DFT results

[HISS] V_O carrying 2 extra H atoms near the Si4O5N2/Si(001) heterointerface, 0.6 Å into the amorphous Si4O5N2 from interface 1 (remark: one site in one model; not checked against measurements): passivation energy E_pass vs. molecular H2 (EF = Ev + Eg/2 of Si, exothermic if negative) = -2.12 eV
[HISS] an O vacancy with added H near the interface of HfO2/SiO2 on Si(001) (model 2), 2.6 Å into the amorphous SiO2 from interface 1, the upper (001) face of Si against SiO2 (remark: one site in one model; not checked against measurements): passivation energy E_pass vs. molecular H2 (EF = Ev + Eg/2 of Si, exothermic if negative) = -0.47 eV
[HISS] C_O + H near the interface of amorphous HfO2 on amorphous In3GaZn2O8, 0.5 Å into the amorphous In3GaZn2O8 from interface 1 (remark: one site in one model; the defect moves or rebonds away from this site; the passivant doesn't stay bonded at the defect; not checked against measurements): energy change on passivation, atoms exchanged with H2 molecules, Fermi level at midgap of amorphous In3GaZn2O8 (negative if exothermic) = -1.43 eV
[r2SCAN meta-GGA] near-interface V_O–H complex for a-Al2O3 on ZnO(11-20), 0.5 Å into the amorphous Al2O3 from interface 1 (remark: one site in one model; a lower structure may be missing; the passivant doesn't stay bonded at the defect; its depth differs with its charge; not checked against measurements): reaction energy ΔE of passivation by atom exchange with H2 molecules, for a Fermi level in the middle of the ZnO band gap (ΔE < 0 if exothermic) = -0.94 eV
[HSE06 hybrid DFT] undercoordinated C site (three Si neighbors, one dangling bond) to which H has been added near the boundary between SiO2 and the polar planes of 4H-SiC (model 4), 0.9 Å into the 4H-SiC from interface 2, the C face, (000-1), of 4H-SiC against SiO2 (remark: one site in one model; a lower structure may be missing; this method missed its lab check): reaction energy ΔE for passivation with H2 molecules as the atom reservoir (ΔE < 0 if exothermic, EF at midgap in 4H-SiC) = -2.14 eV
[HISS] C on As's site with added H near the interface of Al2O3 on As-terminated In0.5Ga0.5As(001), 3.8 Å into the In0.5Ga0.5As from interface 1, the upper As-terminated (001) face of In0.5Ga0.5As against Al2O3 (remark: one site in one model; not checked against measurements): reaction energy ΔE of passivation by atom exchange with H2 molecules, for a Fermi level in the middle of the In0.5Ga0.5As band gap (ΔE < 0 if exothermic) = -1.04 eV
[HISS] C_O + H near the interface of amorphous SiO2 on amorphous InGaZnO4, 1.2 Å into the amorphous SiO2 from interface 1 (remark: one site in one model; includes a wider rearrangement of the stack; an unsure charge correction; the passivant doesn't stay bonded at the defect; not checked against measurements): energy change on passivation, atoms exchanged with H2 molecules, Fermi level at midgap of amorphous InGaZnO4 (negative if exothermic) = -1.44 eV
[HISS] V_As+H near the interface of Al2O3 and In-terminated InAs(001), 2.0 Å into the InAs from interface 1, the upper cation-terminated (001) face of InAs against Al2O3 (remark: one site in one model; includes a wider rearrangement of the stack; the defect moves or rebonds away from this site; its depth differs with its charge; not checked against measurements): reaction energy ΔE of passivation by atom exchange with H2 molecules, for a Fermi level in the middle of the InAs band gap (ΔE < 0 if exothermic) = 0.80 eV
[HSE06 hybrid DFT] O on N's site with added H near the interface of Si3N4 on the polar faces of GaN, 6.0 Å into the GaN from interface 2, the N face, (000-1), of GaN against Si3N4 (remark: one site in one model; not checked against measurements): reaction energy ΔE of passivation by atom exchange with H2 molecules, for a Fermi level in the middle of the GaN band gap (ΔE < 0 if exothermic) = 0.48 eV
[HSE06 hybrid DFT] O-deficient site (V_O) with added H close to the a-HfO2/a-In2O3 interface, 5.4 Å into the amorphous HfO2 from interface 1 (remark: one site in one model; the defect moves or rebonds away from this site; a lower structure may be missing; the passivant doesn't stay bonded at the defect; includes a wider rearrangement of the stack; not checked against measurements): energy change on passivation, atoms exchanged with H2 molecules, Fermi level at midgap of amorphous In2O3 (negative if exothermic) = -2.00 eV
[HSE06 hybrid DFT] V_O with 2 added H near the a-Al2O3/a-SiO2 interface, 1.7 Å into the amorphous SiO2 from interface 1 (remark: one site in one model; not checked against measurements): energy change on passivation, atoms exchanged with H2 molecules, Fermi level at midgap of amorphous Al2O3 (negative if exothermic) = -1.33 eV
[HISS] H-decorated P_Si near the (001) Si–HfO2 interface, 3.1 Å into the Si from interface 1, the upper (001) face of Si against HfO2 (remark: one site in one model; its depth differs with its charge; not checked against measurements): passivation energy E_pass vs. molecular H2 (EF = Ev + Eg/2 of Si, exothermic if negative) = -0.58 eV
[r2SCAN meta-GGA] an O vacancy with added H near the interface of SiO2 on Si(001), 5.3 Å into the amorphous SiO2 from interface 1 (remark: one site in one model; not checked against measurements): passivation energy E_pass vs. molecular H2 (EF = Ev + Eg/2 of Si, exothermic if negative) = 1.00 eV
[HISS] O dangling bond (back-bonded to two Al atoms) with added H near the amorphous Al2O3/monolayer WSe2 interface, 1.5 Å into the amorphous Al2O3 from interface 1 (remark: one site in one model; a lower structure may be missing; not checked against measurements): passivation reaction energy (negative if exothermic) exchanging atoms with H2 molecules at a Fermi level at mid-gap of monolayer WSe2 = -1.93 eV
[HISS] Ti_Si + H near the HfO2/SiO2/Si0.75Ge0.25(001) interface, Si0.75Ge0.25 pseudomorphically strained to Si, 3.2 Å into the Si0.75Ge0.25 from interface 1, the upper (001) face of Si0.75Ge0.25 against SiO2 (remark: one site in one model; not checked against measurements): reaction energy ΔE of passivation by atom exchange with H2 molecules, for a Fermi level in the middle of the Si0.75Ge0.25 band gap (ΔE < 0 if exothermic) = 0.23 eV
[HISS] regular near-interface Ge-Ge bond in GeO2/Ge(001) after H addition (model 2), 0.0 Å into the Ge from interface 1 (remark: one site in one model; the passivant doesn't stay bonded at the defect; not checked against measurements): passivation energy E_pass vs. molecular H2 (EF = Ev + Eg/2 of Ge, exothermic if negative) = -0.02 eV